First-principles data

Task: estimate the GGA-PBEsol result for Al2 Ge1 Mn1 (space group Cmcm).
Answer: mean density of states in a window of roughly ±0.2 eV centred on EF 0.465 states/eV per atom, spin polarisation of the electronic states near the Fermi level -42.48 % and largest atomic spin magnetic moment 0.426 μ_B

Q: What does rev-vdW-DF2 give for Sn2ZrSe5Te (space group P3m1)?
A: The mean density of states in a window of roughly ±0.2 eV centred on EF is 0.197 states/eV per atom.

Q: What does r²SCAN give for Cr1 Cu1 Pt6 (space group Fm-3m)?
A: The mean density of states in a window of roughly ±0.2 eV centred on EF is 1.142 states/eV per atom, the spin polarisation of the electronic states near the Fermi level is 11.25 % and the largest atomic spin magnetic moment is 2.943 μ_B.

Q: What does vdW-DF2 give for TaTiMo5Pd (space group Immm)?
A: The mean density of states in a window of roughly ±0.2 eV centred on EF is 0.978 states/eV per atom.

Q: What does GGA-PBEsol give for Ba1 Ga2 Hg1 Zn1 (space group Imm2)?
A: The mean density of states in a window of roughly ±0.2 eV centred on EF is 0.414 states/eV per atom, the VRH shear modulus G is 28.36 GPa, the VRH Young's modulus is 72.18 GPa, the VRH Poisson's ratio is 0.273, the polycrystalline longitudinal elastic wave velocity vl is 3.387 km/s and the transverse sound velocity vt of the polycrystalline aggregate is 1.894 km/s.

Q: What does HSE give for Ag2 Al3 Nb1 W2 (space group Pmm2) (3 GPa)?
A: The mean density of states in a window of roughly ±0.2 eV centred on EF is 0.320 states/eV per atom.

Q: What does HSE give for Se1 Te1 W1 (space group P3m1)?
A: The mean density of states in a window of roughly ±0.2 eV centred on EF is 0.232 states/eV per atom.

Q: What does LDA give for Ce1 Cu2 Sn2 (space group I4/mmm)?
A: The mean density of states in a window of roughly ±0.2 eV centred on EF is 2.464 states/eV per atom, the spin polarisation of the electronic states near the Fermi level is 83.69 % and the largest atomic spin magnetic moment is 0.688 μ_B.

Q: What does HSE give for B2 Co4 Nb1 (space group Cmmm) (spin polarisation off)?
A: The mean density of states in a window of roughly ±0.2 eV centred on EF is 0.567 states/eV per atom.

Q: What does WC give for Lu1 Ni1 Pt2 (space group P4/mmm)?
A: The mean density of states in a window of roughly ±0.2 eV centred on EF is 0.783 states/eV per atom, the ⟨vF⟩ is 3.054 10⁵ m/s, the spin polarisation of the electronic states near the Fermi level is -29.61 % and the largest atomic spin magnetic moment is 0.303 μ_B.

Task: estimate the OFR2 result for Ge2TeSe6 (space group C2/m).
Answer: mean density of states in a window of roughly ±0.2 eV centred on EF 0.154 states/eV per atom

Task: estimate the WC result for Ge2 Ir1 Rh1 Sr1 (space group I-4m2).
Answer: mean density of states in a window of roughly ±0.2 eV centred on EF 0.277 states/eV per atom

Q: What does r²SCAN give for cadmium monoxide (CdO) (space group Pm-3m) (12 GPa)?
A: The mean density of states in a window of roughly ±0.2 eV centred on EF is 0.204 states/eV per atom and the ⟨vF⟩ is 1.543 10⁵ m/s.

Q: What does r²SCAN give for Ge3 La2 Pt2 Si1 (space group Amm2) (uniaxially strained by +3% along [001])?
A: The mean density of states in a window of roughly ±0.2 eV centred on EF is 0.346 states/eV per atom and the uniaxial stress (+ tensile, − compressive) is 3.148 GPa.

Q: What does WC give for Ge1 O6 Sc2 Zn1 (space group P4/mmm) (using the ZnIn2GeO6 cell parameters)?
A: The mean density of states in a window of roughly ±0.2 eV centred on EF is 0.125 states/eV per atom.

Q: What does AM05 give for Hf3 In2 Ta3 (space group I4mm)?
A: The mean density of states in a window of roughly ±0.2 eV centred on EF is 0.736 states/eV per atom.